Q: What does DFT (PBE) give for Zn3CdO4 in P-43m (remark: doubtful: the gap is so narrow that the bands may be inverted)?
A: The direction-averaged hole mass m_h (harmonic mean) is 0.196 mₑ.

Q: What does DFT (PBE) give for an isolated sheet of ordered Hf0.5Zr0.5Se0.5S2.5?
A: The formation enthalpy is -1.20 eV per atom.

Task: estimate the DFT (r2SCAN) result for the (001) surface plane of CdO (cadmium monoxide) in Fm-3m (4.7-Å-thick slab).
Answer: E_vac − E_VBM 5.01 eV

Task: estimate the r²SCAN+rVV10 result for the ordered Hf0.2Ti0.8N (001) surface in Immm (15.1-Å-thick slab).
Answer: work function φ 3.03 eV

Task: estimate the PET-OMAD-S (machine-learned potential) result for the full-Heusler Ru2AlTi (110) surface (8.5-Å-thick slab).
Answer: E_surf 2.61 J m⁻²

Q: What does PBE+D3 give for a Si atom occupying a N lattice site in Al2NP in R-3m (1 of 7 replaced)?
A: The substitution energy E_sub is 2.31 eV.

Q: What does DFT (PBEsol) give for SnPBr in Cm?
A: The electron effective mass m* is 0.32 mₑ.

Task: estimate the DFT (r2SCAN) result for a neutral Ni antisite on the Al site in NiAl (nickel monoaluminide) in R-3m (calculated in a cell of 32 atoms).
Answer: density of electronic states g(E) within roughly 0.4 eV on either side of the Fermi level 0.524 states/eV per atom

Q: What does GFN1-xTB (tight binding) give for ordered Sn0.25Si0.25Ge0.5 in P3m1?
A: The mean atomic volume is 25.3 Å3/atom.

Q: What does HSE06@PBE give for the ordered GeS0.5Te0.5 (11-20) surface in R3m (6.0-Å-thick slab)?
A: The E_vac − E_CBM is 3.99 eV.

Task: estimate the EAM (force field) result for the Au2NiPd (110) surface in P4/mmm (8.3-Å-thick slab).
Answer: E_surf 1.32 J m⁻²

Q: What does DFT (PBEsol) give for the SnPb2Se2Te (100) surface in Imm2 (6.5-Å-thick slab)?
A: The mean NN distance is 2.919 Å, the film thickness (nucleus to nucleus) is 4.327 Å and the separation of the closest pair of atoms is 2.755 Å.

Task: estimate the DFT-LDA result for a (0001) thin film of VSi2 (vanadium disilicide) (approx. thickness 8 Å, Nb instead of the outermost V).
Answer: work function φ 3.95 eV

Q: What does optB86b-vdW give for SnGe in I-4m2?
A: The density of electronic states g(E) within roughly 0.4 eV on either side of the Fermi level is 0.134 states/eV per atom.

Q: What does PET-OMAD-S (machine-learned potential) give for ordered PbTe0.75Se0.25 in Pm-3m?
A: The formation enthalpy is -0.39 eV per atom.

Task: estimate the DFT (PBE) result for In2Al3Sb5 in Cm.
Answer: lattice constant a 7.818 Å, cell parameter along the b axis 4.514 Å and c lattice constant 18.63 Å